* Sn3Se2Te (space group P-3m1), started as P3m1: rev-vdW-DF2 ΔE (vs. P-3m1 phase) 0.00 meV/atom
* NiO2 (space group Fm-3m): LDA (remark: doubtful: it includes the strain energy of another functional's geometry) ΔE (vs. P-3m1 phase) 411.8 meV/atom
* MoCoGaC (space group P63mc): r²SCAN+rVV10 ΔE (vs. P-3m1 phase) -9.13 meV/atom
* ZnAs2 (space group Pa-3): r²SCAN+D4 (remark: doubtful: it includes the strain energy of another functional's geometry) ΔE (vs. P-3m1 phase) -2.47 meV/atom